Computed values

At the DD-r2SCANH level, K2CdTiO4 in I-4 shows a calculated direct band gap of 6.571 eV.

At the vdW-DF-cx level, H3F2 in P1 (remark: doubtful: it relaxed to a cell whose proportions differ from the given one's by over 8%) shows a calculated direct band gap of 8.593 eV.

At the rVV10 level, GeSb2S2Te2 in R3m (remark: doubtful: the gap is so narrow that the bands may be crossed or inverted) shows a calculated direct band gap of 0.023 eV.

At the DFT (r2SCAN) level, Al2SSe2 in I4_1md (lattice parameters set to Ga2SSe2 values) shows a calculated direct band gap of 3.166 eV.

At the RS-DDH level, InGaZnO4 in R3m (+2% biaxial strain in the (0001) plane) shows a calculated direct band gap of 3.361 eV. Experimentally, unstrained InGaZnO4 (R-3m) has a band gap of 3.5 eV (single crystal).

According to vdW-DF3-opt2, Ca2AuO2Br in R-3m (-4.5% biaxial strain in the (0001) plane) has a calculated direct band gap of 2.907 eV.

According to hybrid DFT (HSE06), RbK2InCl4 in P2/m (biaxially strained by +0.75% in the (001) plane) has a calculated direct band gap of 4.417 eV.

According to M08-SO, Li3PTeSe3 in Cm (biaxially strained by +0.75% in the (100) plane) has a calculated direct band gap of 4.577 eV.